Task: estimate the LDA result for SiO2 (space group C2).
Answer: calculated maximum gap around the Fermi energy 6.109 eV and calculated gap between the highest occupied and lowest unoccupied levels 6.109 eV
Experimentally, SiO2 (amorphous, fused silica) has a band gap of 9.0 eV (298 K).

Q: What does optB88-vdW give for a substitutional I impurity at the Se site (ISe) (site 2 of 5) in ordered SnS0.75Se1.25 (space group P3m1) (1 out of 15) (remark: doubtful)?
A: The calculated maximum gap around the Fermi energy is 0.487 eV.

Task: estimate the HSE06 result for a substitutional Zr impurity at the Bi site (ZrBi) (site 2 of 3) in Bi3SbTe6 (space group P2_1/m) (1 out of 12).
Answer: calculated maximum gap around the Fermi energy 0.861 eV and calculated gap between the highest occupied and lowest unoccupied levels 0.000 eV

Q: What does HSE06 give for SrAgO2 (strontium silver oxide) (space group C2/m)?
A: The calculated maximum gap around the Fermi energy is 1.536 eV and the calculated gap between the highest occupied and lowest unoccupied levels is 1.536 eV.